Computed values

With r2SCAN+rVV10, we obtain for a P_O center (site 1 of 3) in a sheet of SnI₂O₆F₂ (1 in every 18 substituted) a net μ_spin per cell of 1 Bohr magnetons and a highest spin magnetic moment among all atomic sites of 0.566 Bohr magnetons.
Calculations on a neutral Ga vacancy (site 2 of 5) in Ga5AlP5Sb (Pmm2) (24-atom cell) with DFT-PBEsol (remark: doubtful) yield a net μ_spin per cell of 0.223 Bohr magnetons and a highest spin magnetic moment among all atomic sites of 0.029 Bohr magnetons.
Calculations on a Fe_Cu center in orthorhombic CuC₂N₃ (Cmcm, orthorhombic) (1 in every 6 substituted) with DFT (LDA) (remark: doubtful) yield a net μ_spin per cell of 3 Bohr magnetons and a highest spin magnetic moment among all atomic sites of 2.917 Bohr magnetons.
Calculations on a Hf_Lu center in trigonal KLi₂LuSb₂ (P-3m1, trigonal) (1 in every 4 substituted) with rMS-RPBEl yield a net μ_spin per cell of 1 Bohr magnetons and a highest spin magnetic moment among all atomic sites of 0.416 Bohr magnetons.